Calculated properties

When a B atom (in BH2; bonded to 2 H, and to 3 Cu of the surface) of the adsorbed product of the step BH3 → BH2* + H* on uncovered (111) face of copper (adsorbate coverage of 1.14 per nm²) is calculated with r2SCAN ΔSCF on r2SCAN+rVV10 geometries (remark: its lab check passed, but had no case like this; the product may have lower forms), the B 1s core-level binding energy relative to EF (calibrated against one experimental peak) is 187.91 eV.